Simulation summary

| compound | case | method | remark | Gibbs energy barrier at 25 °C (largest rise from the reactants or any minimum reached first) [kJ/mol] |
|---|---|---|---|---|
| Si–O bond cleavage in Si(OH)F$_{2}$-OSiH$_{3}$ (a cluster model of SiO$_{2}$) by H$_{2}$F$_{3}$⁻ in aqueous solution | extra explicit waters: 3, etchant: 1 M, mechanism: associative, path: alternative to the lowest found | ωB97M-V/C-PCM//B3LYP-D4 | this method missed its lab check | 31.7 |